First-principles data

Within DFT (r2SCAN), MgCo₆Ge₆ [P6/mmm] is found to have a plasma frequency of 3.86 eV, a rms Fermi velocity of 4.51 ×10⁵ m/s, a resistivity times mean free path of 17.0 ×10⁻¹⁶ Ω m², a lowest plasma frequency of 1.92 eV, a highest plasma frequency of 6.10 eV and a resistivity times mean free path along best axis of 7.15 ×10⁻¹⁶ Ω m².